formula	space group	case	theory	DOS within ~0.4 eV of EF [states/eV per atom]
CaAu6Zn6 intermetallic	C2/m	neutral V_Zn center (site 2 of 2), 26-atom simulation cell	HSE06	0.264
ordered SnS1.5Te0.5	P3m1	neutral V_S center (site 5 of 6), 48-atom simulation cell	rev-vdW-DF2	0.236